When monoclinic ZrTiIr$_2$As$_2$ (Pm) is calculated with r²SCAN, the DOS effective mass m$_d$* of the conduction band is 0.19 m_e, the effective density of states in the conduction band at 300 K is 2.1e+18 cm^-3, the CB1–CB2 separation is 0.47 eV, the valence-band hole effective mass is 0.65 m_e, the valence-band density-of-states effective mass is 2.1 m_e and the hole effective density of states (Nv) at 300 K is 7.7e+19 cm^-3. When rhombohedral In$_6$WO$_{12}$ (R$\bar{3}$) is calculated with r²SCAN, the DOS effective mass m$_d$* of the conduction band is 0.27 m_e, the effective density of states in the conduction band at 300 K is 3.6e+18 cm^-3, the CB1–CB2 separation is 0.93 eV, the valence-band hole effective mass is 7.0 m_e, the valence-band density-of-states effective mass is 11 m_e and the hole effective density of states (Nv) at 300 K is 9.7e+20 cm^-3. We ran r²SCAN on B1 potassium fluoride and found that its DOS effective mass m$_d$* of the conduction band is 0.55 m_e, its effective density of states in the conduction band at 300 K is 1e+19 cm^-3, its CB1–CB2 separation is 4.37 eV, its valence-band hole effective mass is 5.4 m_e, its valence-band density-of-states effective mass is 22 m_e and its hole effective density of states (Nv) at 300 K is 2.6e+21 cm^-3. We ran r2SCAN+rVV10 on monoclinic C$_{12}$H$_{18}$N$_2$O$_2$ (C2/c) and found that its DOS effective mass m$_d$* of the conduction band is 10 m_e, its effective density of states in the conduction band at 300 K is 8.5e+20 cm^-3, its CB1–CB2 separation is 0.00 eV, its valence-band hole effective mass is 9.2 m_e, its valence-band density-of-states effective mass is 13 m_e and its hole effective density of states (Nv) at 300 K is 1.2e+21 cm^-3. When SnRhSr2O6 (P21/c, No. 14) is calculated with r²SCAN, the DOS effective mass m$_d$* of the conduction band is 4.2 m_e, the effective density of states in the conduction band at 300 K is 2.1e+20 cm^-3, the energy of the next same-spin conduction band above the lowest conduction band is 0.06 eV, the valence-band hole effective mass is 5.4 m_e, the valence-band density-of-states effective mass is 7.0 m_e and the hole effective density of states (Nv) at 300 K is 4.7e+20 cm^-3. We ran r2SCAN+rVV10 on C11H12N2O (P21) and found that its DOS effective mass m$_d$* of the conduction band is 4.8 m_e, its effective density of states in the conduction band at 300 K is 2.7e+20 cm^-3, its CB1–CB2 separation is 0.16 eV, its valence-band hole effective mass is 15 m_e, its valence-band density-of-states effective mass is 12 m_e and its hole effective density of states (Nv) at 300 K is 1.1e+21 cm^-3. We ran r2SCAN+rVV10 on monoclinic Ag$_2$RuO$_2$F$_4$ (C2/m) and found that its DOS effective mass m$_d$* of the conduction band is 4.4 m_e, its effective density of states in the conduction band at 300 K is 2.3e+20 cm^-3, its CB1–CB2 separation is 0.12 eV, its valence-band hole effective mass is 2.6 m_e, its valence-band density-of-states effective mass is 8.1 m_e and its hole effective density of states (Nv) at 300 K is 5.8e+20 cm^-3. We ran r2SCAN+U on orthorhombic BaVOF$_4$ (Fdd2) and found that its DOS effective mass m$_d$* of the conduction band is 9.8 m_e, its effective density of states in the conduction band at 300 K is 7.7e+20 cm^-3, its energy of the next same-spin conduction band above the lowest conduction band is 0.00 eV, its separation between E$_c$↑ and E$_c$↓ is 0.77 eV, its valence-band density-of-states effective mass is 22 m_e and its hole effective density of states (Nv) at 300 K is 2.5e+21 cm^-3.